Simulation summary

formula, space group, functional, remark, result
orthorhombic barium calcium zinc sulfide BaCa2ZnS4, Cmcm, DFT (r2SCAN), has imaginary modes, most imaginary phonon frequency -35 cm-1; high-frequency edge of the phonon DOS 371 cm-1; highest zone-center longitudinal optical phonon frequency 371 cm-1
Ba2SrHf2O7, I4/mmm, DFT (r2SCAN), has imaginary modes, most imaginary phonon frequency -96 cm-1; high-frequency edge of the phonon DOS 834 cm-1; highest zone-center longitudinal optical phonon frequency 771 cm-1
trigonal strontium tantalum oxide Sr5Ta4O15, P-3m1, DFT (r2SCAN), has imaginary modes, most imaginary phonon frequency -135 cm-1; high-frequency edge of the phonon DOS 901 cm-1
KCaCl3, Pm-3m, r2SCAN+rVV10, has imaginary modes, most imaginary phonon frequency -69 cm-1; high-frequency edge of the phonon DOS 353 cm-1; highest zone-center longitudinal optical phonon frequency 353 cm-1
tetragonal La3As2O7Cl, P4_2/mnm, DFT (r2SCAN), has imaginary modes, most imaginary phonon frequency -47 cm-1; high-frequency edge of the phonon DOS 798 cm-1
cubic bismuth cobalt oxide Bi2Co2O7, Fd-3m, r2SCAN+U, has imaginary modes, most imaginary phonon frequency -56 cm-1
orthorhombic titanium tin oxide TiSnO4, Cmmm, DFT (r2SCAN), has imaginary modes, most imaginary phonon frequency -104 cm-1; high-frequency edge of the phonon DOS 810 cm-1; highest zone-center longitudinal optical phonon frequency 805 cm-1
orthorhombic barium hafnium fluoride BaHf2F11, Ibam, DFT (r2SCAN), has imaginary modes, most imaginary phonon frequency -58 cm-1
tetragonal Ba3Dy2O5Cl2, I4/mmm, DFT (r2SCAN), has imaginary modes, most imaginary phonon frequency -93 cm-1; high-frequency edge of the phonon DOS 727 cm-1; highest zone-center longitudinal optical phonon frequency 727 cm-1
orthorhombic cesium bismuth cadmium telluride CsBiCdTe3, Cmcm, r2SCAN+rVV10, has imaginary modes, most imaginary phonon frequency -14 cm-1; high-frequency edge of the phonon DOS 163 cm-1; highest zone-center longitudinal optical phonon frequency 163 cm-1
cubic WP2O7, Pa-3, r2SCAN+U, has imaginary modes, most imaginary phonon frequency -181 cm-1; high-frequency edge of the phonon DOS 1311 cm-1
monoclinic NaInCr2O8·2H2O, C2/m, DFT (r2SCAN), has imaginary modes, most imaginary phonon frequency -150 cm-1; high-frequency edge of the phonon DOS 3493 cm-1; highest zone-center longitudinal optical phonon frequency 3493 cm-1
triclinic silver chromium fluoride Ag2CrF8, P-1, DFT (r2SCAN), has imaginary modes, most imaginary phonon frequency -41 cm-1
cubic Ba(AsF6)2 (barium hexafluoroarsenate), Pm-3m, DFT (r2SCAN), has imaginary modes, most imaginary phonon frequency -82 cm-1; high-frequency edge of the phonon DOS 773 cm-1
TiMnFeSb, F-43m, DFT (r2SCAN), has imaginary modes, most imaginary phonon frequency -36 cm-1; high-frequency edge of the phonon DOS 247 cm-1
orthorhombic La4AsP2N, Cmcm, r2SCAN+rVV10, has imaginary modes, most imaginary phonon frequency -55 cm-1